At the MACE-MPA-0 (machine-learned potential) level, antiperovskite La3InO shows a speed of sound (longitudinal, polycrystalline) of 4.109 km s⁻¹, a polycrystalline shear wave velocity of 2.305 km s⁻¹ and a Debye temperature from elastic constants of 257.9 K.

At the r2SCAN meta-GGA level, HfTaO4 (C2/m, no. 12) shows a mean atomic volume of 13.8 Å³/atom.

At the r2SCAN meta-GGA level, Pb2SnMgTe4 (R-3m, no. 166) shows a ρ of 6.900 g/cm^3, an avg. NN distance rNN of 3.140 Å, a unit-cell edge length a of 4.485 Å, a unit-cell edge length c of 44.25 Å and a mean Mg-site bond distance (CN = 6) of 3.039 Å.

At the BLYP+D3(BJ) level, Cd4SSe3 (Pmm2, no. 25) shows a me* of 0.07 m0.

According to PET-OMat-S (machine-learned potential), MnRuCo3Ni3 (Amm2, no. 38) has an incompressibility of 160 GPa.

At the HSE06 hybrid DFT level, La6InSn2 (P-62m) shows a formation enthalpy of -0.63 eV/atom.

At the DFT-LDA level, PbZrP2O8 (C2/m, no. 12) (remark: doubtful) shows a me* of 1.73 m0.

According to MS2, Sc2LiAgTe4 (Ima2) has a me* of 0.60 m0.

Measurements on GeS2 (orthorhombic, Fdd2) find a density of 3.01 g/cm³. According to r2SCAN meta-GGA, germanium disulfide (P21/c, no. 14) has a ρ of 3.086 g/cm^3, an avg. NN distance rNN of 2.230 Å, a unit-cell edge length a of 7.647 Å, a b-axis lattice constant of 7.947 Å, a unit-cell edge length c of 14.92 Å and a lattice angle β of the conventional cell of 103.1 °.

At the evGW0@r2SCAN level, Mg2SnSi2O8 (C2/m, no. 12) shows a calculated energy band gap of 6.55 eV.

At the MACE-MPA-0 (machine-learned potential) level, CuFe3PtNi (Pm) shows an incompressibility of 169 GPa.

At the AM05 level, Ag5Sn (R32) (remark: without LO-TO splitting) shows a highest Γ-point phonon frequency of 180 cm-1.

According to PBEsol+DMFT, TiCo5 (F-43m, no. 216) (+2.25% biaxial strain in (001), no Poisson relaxation) has a calculated energy band gap of 0.00 eV.

At the PET-OMat-S (machine-learned potential) level, Ti4Zr4CN (C2/m, no. 12) shows a softest optical mode frequency at q = 0 (negative if unstable) of 28.42 cm-1.

At the r2SCAN meta-GGA level, Tl2BaPb2Te4 (C2/m) (remark: doubtful: it includes the strain energy of another functional's geometry) shows a formation enthalpy of -0.69 eV/atom.

According to HSE06 hybrid DFT, CuNi3Sn3 (Cm, no. 8) has a N(E) within ~0.2 eV of EF of 0.341 states/eV per atom.

At the r2SCAN meta-GGA level, Rb2ZrClBr5 (I4mm, no. 107) shows a median of the energy distribution of optical transitions of 8.180 eV.

At the evGW0@r2SCAN level, Hg2GeTe4 (I-42m, no. 121) shows an onset energy of strong light absorption (abs. coeff. 10/μm) of 1.987 eV, a 589 nm reflectivity of 38.07 %, a refractive index at 589 nm of 4.080, a 589 nm extinction coefficient of 0.741, a refractive index at 193 nm of 1.680 and a 193 nm extinction coefficient of 1.802.

At the MACE-MPA-0 (machine-learned potential) level, Mn2CoAl (F-43m) shows a formation enthalpy of -0.25 eV/atom.

According to MS1, CoV (Pm-3m, no. 221) has an average Fermi velocity of 3.173 10⁵ m/s, a spin polarization ratio near the Fermi energy of 58.16 % and a highest spin magnetic moment among all atomic sites of 1.473 μ_B.

At the SevenNet-l3i5 (machine-learned potential) level, CaSnC2O6 (R-3) shows a G_VRH of 21.81 GPa, a Young's modulus E in the Hill approximation of 58.56 GPa, a single-crystal elastic constant C11 of 112.6 GPa, a single-crystal elastic constant C12 of 52.75 GPa, a single-crystal elastic constant C13 of 47.44 GPa and a single-crystal elastic constant C33 of 64.71 GPa.

According to HISS, MgNbNi2 (Fm-3m, no. 225) has a N(E) within ~0.2 eV of EF of 0.733 states/eV per atom and an average Fermi velocity of 3.942 10⁵ m/s.

According to r2SCAN meta-GGA, BaPtGe2 (R-3m, no. 166) has a N(E) within ~0.2 eV of EF of 0.351 states/eV per atom and an average Fermi velocity of 6.309 10⁵ m/s.

According to BEEF-vdW, HgCu5 (Amm2, no. 38) has a N(E) within ~0.2 eV of EF of 0.286 states/eV per atom and a total energy with respect to the P-62m structure of 26.63 meV atom⁻¹.

According to HSE06 hybrid DFT, IrPt5 (C2/m, no. 12) (under 16 GPa) has a mean atomic volume of 14.2 Å³/atom.

At the SevenNet-0 (machine-learned potential) level, PbCoF4 (C2/m) shows a G_VRH of 18.43 GPa, a Young's modulus E in the Hill approximation of 47.27 GPa, a VRH Poisson's ratio of 0.282, a speed of sound (longitudinal, polycrystalline) of 3.194 km s⁻¹, a polycrystalline shear wave velocity of 1.760 km s⁻¹ and a Debye temperature from elastic constants of 232.2 K.

According to HSE06 hybrid DFT, RaSrBiSbO6 (F-43m, no. 216) has a formation enthalpy of -2.01 eV/atom.

At the HSE06 hybrid DFT level, BaC4O4 (I41/amd) shows a ρ of 2.678 g/cm^3, an avg. NN distance rNN of 1.407 Å, a unit-cell edge length a of 7.634 Å, a unit-cell edge length c of 10.61 Å and a mean Ba-site bond distance (CN = 4) of 2.705 Å.

According to RS-DDH, BeCdO2 (I-42d) has a calculated minimum direct band gap of 3.394 eV.

According to r2SCAN meta-GGA, CaAg6Ge2 (P4/mmm, no. 123) (-2% isotropic strain within the (001) plane) has a mean atomic volume of 18.9 Å³/atom.

At the PET-OMAD-S (machine-learned potential) level, Cu5Zn4Tl (P4/mmm, no. 123) (remark: without LO-TO splitting) shows a highest Γ-point phonon frequency of 200 cm-1.

At the r2SCAN meta-GGA level, BAl6P2As5 (Imm2, no. 44) (-0.5% isotropic strain within the (001) plane) shows a maximum first-shell bond length around aluminum of 2.431 Å and an out-of-plane strain ε⊥ for the (001) orientation of 0.419 %.